Computed values

DFT (PBEsol) predicts that K₂GaBO₄ (F4̄3m) (pressure: 2.5 GPa) has a lowest optical phonon at the zone centre (negative if imaginary) of -228.0 cm⁻¹.
DFT-LDA gives TiNb (Cmmm) (remark: without LO-TO splitting) a top optical phonon of 171 cm-1.
Stillinger-Weber (force field) predicts that ordered ZnS₀.₅Se₀.₅ (P4̄m2) (under uniaxial strain of +1.2% in the [001] direction) has a volume of 21.5 Å³/atom.
DFT (PBE) gives ordered Hf₀.₅Zr₀.₅NbO₄ (C222) an energy of formation of -2.90 eV/atom.